Computed values

Ca4N2HI (R-3m) by HSE → calculated band gap 3.0 eV
Zn3CdO2S2 (C2), +3% biaxial strain in the (001) plane, other dimensions held by vdW-DF-cx → calculated band gap 0.7 eV
PbTi2O5 (Pmmn, No. 59), on the lattice of CaTi2O5 by GW (G₀W₀@HSE06) → calculated band gap 4.5 eV
ordered Ga0.5Al0.5Sb (R3m, No. 160), +2.4% biaxial strain in the (0001) plane by HSE → calculated band gap 0.5 eV
InGa2N2As (Imm2, No. 44) by HSE → calculated band gap 0.0 eV
Y4RuNi3 (P4/mmm, No. 123) by rev-vdW-DF2 → calculated band gap 0.0 eV
BaAl2Se4 (I422) by rVV10 → calculated band gap 2.9 eV
fluorite-type PtAl2 (Fm-3m), -3.6% uniaxial strain along [001], other dimensions held by HSE → calculated band gap 0.0 eV [observed: unstrained PtAl2 (Fm-3m): band gap 0 eV (a metal, no gap)]
LaAgCdSb2 (P3m1, No. 156) by HSE → calculated band gap 0.5 eV
ZnSiPAs (Cc, No. 9) by HSE → calculated band gap 1.8 eV
Cu2GeSSe2 (Cmc21) by r²SCAN → calculated band gap 0.3 eV
wurtzite-kesterite Ag2ZnSiS4, +1.5% biaxial strain in the (010) plane by HSE → calculated band gap 2.8 eV [observed: unstrained Ag2ZnSiS4 (monoclinic, Pc): band gap 3.28 eV (direct)]
Rb3VO4 (I-42m, No. 121) by r²SCAN → calculated band gap 3.8 eV
rock-salt BaO (Fm-3m, No. 225), -1.2% biaxial strain in the (001) plane by HSE → calculated band gap 3.2 eV [observed: unstrained BaO (cubic, Fm-3m): band gap 3.8 eV (300 K)]
ordered Sc0.5In0.5N (Pmmn, No. 59) by DD-RSH-CAM → calculated band gap 2.8 eV
MnSnAl (P4_2/mmc, No. 131) by PBEsol+SOC → calculated band gap 0.0 eV
ordered Ge0.375Si0.625 (R3m, No. 160), +1.6% uniaxial strain along [0001] by HSE12s → calculated band gap 0.9 eV
H (Pa-3, No. 205) by PBEsol+D3 (remark: doubtful: the pseudopotential, basis or grid may have caused an error) → calculated band gap 8.3 eV [observed: H2 (solid, P63/mmc): band gap 15.0 eV (solid molecular hydrogen)]
In2GaAs2Sb (P3m1, No. 156), +0.8% uniaxial strain along [0001] by HSE → calculated band gap 0.0 eV
SbInSe3 (P2_1/m, No. 11) by LDA → calculated band gap 0.2 eV [observed: SbInSe3 (α, orthorhombic): band gap 1.1 eV]
SrRuO3 (I4/mcm), +1% biaxial strain in the (110) plane by r²SCAN → calculated band gap 0.0 eV [observed: unstrained SrRuO3 (phase not stated): band gap 0 eV (metallic, no gap)]
ZrTiS2Se2 (P3m1, No. 156) by r2SCAN-L → calculated band gap 0.3 eV
Sr2Ir3Rh (R-3m, No. 166) by HISS → calculated band gap 0.0 eV
SiC (Imm2, No. 44) by r2SCAN-L (remark: doubtful: the gap is so narrow that the bands may be crossed or inverted) → calculated band gap 0.1 eV [observed: SiC (6H): band gap 3.0 eV (indirect, approximate)]